DFT results

[DFT-r2SCAN] Mn2SnSb (P-6m2): largest atomic magnetic moment = 3.76 μ_B, magnetization = 0.00 T, absolute spin polarisation at the Fermi level = 0.0 %, energy of the lowest non-ferromagnetic order relative to the ferromagnetic state = -21.6 meV per magnetic atom